Computed values

PET-MAD-S 1.6+D3(BJ) (machine-learned potential) run on TeAsCl (P3m1) finished: K0 = 28 GPa
PET-OMat-S (machine-learned potential) run on Ga1 Ir2 W1 (P4/mmm, #123) finished: K0 = 254 GPa